r²SCAN run on monoclinic ZrPN3 (space group #15) finished: first-order pressure coefficient of the electronic gap = -6.4 meV/GPa, computed hydrostatic deformation potential of the gap (dE_g/dlnV) = 1.24 eV, bulk modulus B = 195 GPa
r²SCAN run on trigonal TlVTeO6 (space group #149) finished: first-order pressure coefficient of the electronic gap = -187 meV/GPa, computed hydrostatic deformation potential of the gap (dE_g/dlnV) = 7.65 eV, computed a_V (lowest direct gap) = 7.65 eV, bulk modulus B = 41.0 GPa